Computed values

Compound; Theory; Remark; Result
gas-phase reaction Al(CH3CH(CH3)O)(CH3)2 → Al(CH3CHO)(CH3)2 + CH3; rev-vdW-DF2//PBE0-D3(BJ); not checked against measurements; reaction enthalpy at 298 K 342.4 kJ/mol
gas-phase reaction SeI2 + H2O → SeI(OH) + HI; PBE0-D3(BJ); not checked against measurements; "reaction enthalpy at 298 K 101.3 kJ/mol; ΔS(298 K, 1 bar) for the reaction 5 J/(mol K)"